Calculated properties

Calculations on Na₂CeMnSe₄ (space group #10) with DFT (r2SCAN) yield a magnetic moment of 0.00 μB per atom.

With DFT (r2SCAN), we obtain for Ti5Rh4In (space group P4/mmm) a magnetic moment of 0.00 μB per atom.

With r2SCAN+rVV10, we obtain for K₂AgSn₃S₈ (space group #160) a magnetic moment of 0.00 μB per atom.

With r2SCAN+rVV10, we obtain for Li₂PuCl₈ (space group #12) a magnetic moment of 0.36 μB per atom.

With r2SCAN+U, we obtain for RbNaCu₂F₆ (space group #47) a magnetic moment of 0.00 μB per atom.

Calculations on KLiVF6 (space group C2) with r2SCAN+U yield a magnetic moment of 0.11 μB per atom.

With r2SCAN+U+rVV10, we obtain for TlCuScCl₆ (space group #5) a magnetic moment of 0.00 μB per atom.

With r2SCAN+rVV10, we obtain for C10H10N8Ni (space group P-1) a magnetic moment of 0.00 μB per atom.

With DFT (r2SCAN), we obtain for Cs₄Pu₃O₁₀ (space group #38) a magnetic moment of 0.47 μB per atom.

Calculations on Sc₆Mg₅In (space group #65) with DFT (r2SCAN) yield a magnetic moment of 0.00 μB per atom.

With DFT (r2SCAN), we obtain for full-Heusler Co₂HfSi a magnetic moment of 0.50 μB per atom.

With r2SCAN+rVV10, we obtain for Tl₃AgU₂Te₆ (space group #12) a magnetic moment of 0.33 μB per atom.

Calculations on HfTiAu₆ (space group #25) with DFT (r2SCAN) yield a magnetic moment of 0.05 μB per atom.

With r2SCAN+rVV10, we obtain for PbOsF₇ (space group #2) a magnetic moment of 0.00 μB per atom.

Calculations on PbCuCoF6 (space group C2/c) with r2SCAN+U yield a magnetic moment of 0.00 μB per atom.

With DFT (r2SCAN), we obtain for Ca₂Fe₆P₅ (space group #139) a magnetic moment of 0.00 μB per atom.